Calculated properties

Q: What does LDA give for Au$_3$InSn$_2$ (space group P6/mmm, #191) (remark: doubtful: it includes the strain energy of another functional's geometry)?
A: The formation energy is -0.04 eV per atom.

Q: What does rev-vdW-DF2 give for Si$_2$BiO$_3$ (space group Cmcm, #63)?
A: The formation energy is -1.09 eV per atom.

Q: What does PET-OMat-S (machine-learned potential) give for Pb$_4$Mg$_2$Se$_5$Te (space group P$\bar{3}$m1, #164)?
A: The formation energy is -0.70 eV per atom.

Q: What does PBEsol give for Pb3YTe4 (space group Cmmm)?
A: The formation energy is -0.58 eV per atom.

Q: What does vdW-DF3-opt1 give for Mg$_2$Sc$_2$S$_3$Te$_2$ (space group P$\bar{3}$m1, #164) (remark: doubtful: it includes the strain energy of another functional's geometry)?
A: The formation energy is -1.32 eV per atom.

Q: What does PBEsol give for Mg$_6$Pd$_4$ZnCdSi$_4$ (space group Cm, #8)?
A: The formation energy is -0.43 eV per atom.

Q: What does OFR2 give for PbHg4S3Se2 (space group Imm2) (remark: doubtful: it includes the strain energy of another functional's geometry)?
A: The formation energy is -0.23 eV per atom.

Q: What does rev-vdW-DF2 give for InSb$_3$S$_2$Se$_2$Te$_2$ (space group Cm, #8)?
A: The formation energy is -0.31 eV per atom.